Simulation summary

Experimentally, BP (F-43m) has a cohesive energy of 5.2 eV per atom (zincblende).
Q: What does diffusion Monte Carlo on cohesion (with LDA's fixed nodes) give for zinc-blende BP (space group F-43m)?
A: The DMC cohesive energy is 5.21 eV atom⁻¹.

Q: What does diffusion Monte Carlo on cohesion (with LDA's fixed nodes) give for monoclinic RbCu(OH)4 (space group C2/m)?
A: The DMC cohesive energy is 3.42 eV atom⁻¹.

Q: What does diffusion Monte Carlo on cohesion (with LDA's fixed nodes) give for monoclinic Be13C5N2 (space group C2)?
A: The DMC cohesive energy is 5.04 eV atom⁻¹.

Q: What does diffusion Monte Carlo on cohesion (with LDA's fixed nodes) give for Ca6Y2O9 (space group P-3m1)?
A: The DMC cohesive energy is 5.96 eV atom⁻¹.

Task: estimate the diffusion Monte Carlo on cohesion (with LDA's fixed nodes) result for tetragonal BaO2.
Answer: DMC cohesive energy 4.51 eV atom⁻¹

Task: estimate the diffusion Monte Carlo on cohesion (with LDA's fixed nodes) result for monoclinic Cs2Ge2SiO7 (space group Cc).
Answer: DMC cohesive energy 5.07 eV atom⁻¹